Calculated properties

formula  system  method  remark  result
SiH3(NMe2) adsorbed on zinc-blende ZnS(110), with one H2S for each top Zn, a third of them split into SH and H  coverage 0.82 per nm², intact  r²SCAN+rVV10  the surface is metastable, as it has a lower form; at best metastable, as a reacted form is lower in r2SCAN+rVV10  shortest hydrogen bond (S-H···N, from the surface's H to the acceptor) 1.65 Å; largest change in Si-N bond length on adsorption 0.035 Å; largest change in Si-H bond length on adsorption -0.016 Å; largest change in C-N bond length on adsorption 0.015 Å
pyridine adsorbed on GaN(10-10), with one OH on each top Ga and one H on each top N  molecularly adsorbed at 1.01 per nm²  r²SCAN+rVV10  -  shortest hydrogen bond (O-H···N, from the surface's H to the acceptor) 1.83 Å
pyridine adsorbed on Ge(100)-(2×1), with one SH and one H on each dimer, and every SH on the same side of the row  coverage 0.78 per nm², intact  r²SCAN+rVV10  at best metastable, as a reacted form is lower in r2SCAN+rVV10  shortest hydrogen bond (S-H···N, from the surface's H to the acceptor) 1.68 Å
EtOH adsorbed on Si(111), with one OH on each top Si atom  molecularly adsorbed at 0.87 per nm²  r²SCAN+rVV10  an idealized termination  shortest hydrogen bond (O-H···O, from the adsorbate's H to the acceptor) 1.69 Å; largest change in O-H bond length on adsorption 0.027 Å; largest change in C-O bond length on adsorption 0.013 Å